formula, symmetry, case, functional, remark, result
RhCo3Ni4Al8, "P4/mmm, #123", "+2.4% uniaxial strain along [001], other dimensions held", DFT-LDA, -, mean NN distance 2.466 Å; minimum first-shell coordination distance d_min of Ni 2.474 Å; longest Ni–X distance (X = first-shell neighbor) 2.864 Å
CdS, "P6_3/mmc, #194", "+3% biaxial strain in the (11-20) plane, other dimensions held", GGA-PBE, -, mean NN distance 2.796 Å; minimum first-shell coordination distance d_min of Cd 2.796 Å; longest Cd–X distance (X = first-shell neighbor) 2.865 Å
PbSnCl4, -, "nanosheet, +4% uniaxial strain along a shortest lattice vector, other dimensions held", GGA-PBE, -, mean NN distance 2.907 Å; z_max − z_min of the atomic positions 2.883 Å; minimum first-shell coordination distance d_min of Sn 2.885 Å; longest Sn–X distance (X = first-shell neighbor) 2.926 Å
BaTiO2S, "Pm, #6", "-2.4% uniaxial strain along [010], other dimensions held", GGA-PBE, -, mean NN distance 2.107 Å; minimum first-shell coordination distance d_min of O 1.743 Å; longest O–X distance (X = first-shell neighbor) 1.931 Å
Ti2VMoSi8, "C222, #21", +2.25% shear strain between [100] and [001], GGA-PBE, -, mean NN distance 2.509 Å; minimum first-shell coordination distance d_min of V 2.527 Å; longest V–X distance (X = first-shell neighbor) 2.754 Å
CdSeMoO6, -, nanosheet, r²SCAN, -, mean NN distance 1.806 Å; z_max − z_min of the atomic positions 7.844 Å; unit-cell parameter a 5.184 Å; ⟨d⟩ from the Se site to its 4 NNs 1.885 Å
MnPtSe2, "P-3m1, #164", on the lattice of MnPtTe2, GGA-PBE, -, mean NN distance 2.779 Å; ⟨d⟩ from the Se site to its 6 NNs 2.851 Å
ordered In1.5Ga0.5S3, "R3, #146", "+1.5% uniaxial strain along [11-20], other dimensions held", GGA-PBE, -, mean NN distance 2.535 Å; minimum first-shell coordination distance d_min of Ga 2.449 Å; longest Ga–X distance (X = first-shell neighbor) 2.616 Å
B1 InN, -, -, GGA-PBE, doubtful, mean NN distance 2.348 Å; ⟨d⟩ from the In site to its 6 NNs 2.348 Å
MgZnAl4O8, Cm, "+1.5% biaxial strain in the (001) plane, other dimensions held", r²SCAN, -, mean NN distance 1.908 Å; minimum first-shell coordination distance d_min of Al 1.774 Å; longest Al–X distance (X = first-shell neighbor) 2.035 Å
H3Cu2O3Cl, "R-3m, #166", "+2.4% biaxial strain in the (10-10) plane, other dimensions held", r²SCAN, -, mean NN distance 1.333 Å; minimum first-shell coordination distance d_min of Cu 1.937 Å; longest Cu–X distance (X = first-shell neighbor) 2.427 Å
ordered ZnSe0.5Te0.5, "R3m, #160", "+2.4% biaxial strain in the (0001) plane, other dimensions held", GGA-PBEsol, -, mean NN distance 2.531 Å; minimum first-shell coordination distance d_min of Te 2.621 Å; longest Te–X distance (X = first-shell neighbor) 2.653 Å